DFT results

HSE06 ΔSCF on r²SCAN+rVV10 geometries run on amorphous SiO₂ with 4.1 OH groups/nm², Hf atom (in C9H24HfN3; bonded to 3 N, and to O of the surface) of the adsorbed product of the step O-H* + Hf(NEtMe)4 → O-Hf(NEtMe)3* + HNEtMe, adsorbed at an areal density of 0.69/nm² (remark: its lab check passed, but had no case like this; one small patch, and a learned potential made the glass; the surface is metastable, as it has a lower form; its calibration, in a metal, may not carry over; the product may have lower forms; less sure for a transition metal in a compound) finished: core-level Hf 4f7/2 binding energy (from the vacuum level of the adsorbate-free surface, calibrated to one measured line) = 21.20 eV
r²SCAN ΔSCF on r²SCAN+rVV10 geometries run on hydroxylated monoclinic HfO2(-111), with 2.3 terminal OH and 2.3 bridging OH per nm², surface Hf atom (bonded to 6 O, and to S of the adsorbate; 1.8 Å below the adsorbate-free surface's top heavy atom) beside intact adsorbed BuSH, coverage 0.76 per nm² (remark: its lab check passed, but had no case like this; its calibration, in a metal, may not carry over; less sure for a transition metal in a compound) finished: core-level Hf 4f7/2 binding energy (from the vacuum level of the adsorbate-free surface, calibrated to one measured line) = 21.40 eV